When an isolated neutral Kr–Ru atom pair (lowest electronic state found, positive if the Ru end is positive) is calculated with scalar-relativistic r2SCAN, the permanent dipole moment (PDM) at R = 0.3 Å is -2.28 D, the permanent dipole moment (PDM) at R = 0.4 Å is 2.37 D, the permanent dipole moment (PDM) at R = 0.45 Å is -1.47 D, the permanent dipole moment (PDM) at R = 0.5 Å is -1.08 D, the permanent dipole moment (PDM) at R = 0.6 Å is -1.18 D and the permanent dipole moment (PDM) at R = 0.7 Å is -1.48 D.
When gaseous BBr3 is calculated with PBE0-D3(BJ), the molecular dipole moment is 0.00 D, the HOMO energy level is -8.27 eV, the calculated E_gap (HOMO-LUMO) is 6.20 eV, the zero-point energy (ZPE) is 15.8 kJ mol⁻¹, the S°(298 K) is 324 J/(mol K) and the harmonic vibrational frequency of the most intense IR band is 834 1/cm.
We ran PBE0-D3(BJ) on gaseous Zn(CH2Ph)Cl and found that its molecular dipole moment is 2.36 D, its HOMO energy level is -6.72 eV, its calculated E_gap (HOMO-LUMO) is 5.77 eV, its zero-point energy (ZPE) is 313.9 kJ mol⁻¹, its S°(298 K) is 400 J/(mol K) and its harmonic vibrational frequency of the most intense IR band is 486 1/cm.
We ran ωB97X-D3(BJ) on gaseous Mo(MeCp)(CO)2(NO) and found that its electric dipole moment is 3.97 D.
We ran scalar-relativistic r2SCAN on an isolated neutral Ni–Rh atom pair (lowest electronic state found, positive if the Rh end is positive) and found that its permanent dipole moment (PDM) at R = 1.3 Å is 1.82 D, its permanent dipole moment (PDM) at R = 1.4 Å is 1.53 D, its permanent dipole moment (PDM) at R = 1.5 Å is 0.62 D, its permanent dipole moment (PDM) at R = 1.6 Å is 0.68 D, its permanent dipole moment (PDM) at R = 1.8 Å is 0.57 D and its permanent dipole moment (PDM) at R = 2 Å is 0.48 D.
When gaseous BiF (name: bismuth monofluoride) is calculated with ωB97M-V without VV10//ωB97X-D3(BJ), the electric dipole moment is 3.23 D.
We ran scalar-relativistic r2SCAN on an isolated neutral Sn–Tl atom pair (lowest electronic state found, positive if the Tl end is positive) and found that its permanent dipole moment (PDM) at R = 0.4 Å is 0.00 D, its permanent dipole moment (PDM) at R = 0.45 Å is -0.14 D, its permanent dipole moment (PDM) at R = 0.5 Å is 2.75 D, its permanent dipole moment (PDM) at R = 0.6 Å is -0.37 D, its permanent dipole moment (PDM) at R = 0.7 Å is -0.66 D and its permanent dipole moment (PDM) at R = 0.8 Å is -0.50 D.
We ran rev-vdW-DF2 on gaseous Co(nbd)(C5H5) (from the crystal with space group C2/c, 8 formula units per primitive cell, an ordered model of a disordered crystal) and found that its electric dipole moment is 0.27 D and its average Co–C bond length is 2.036 Å.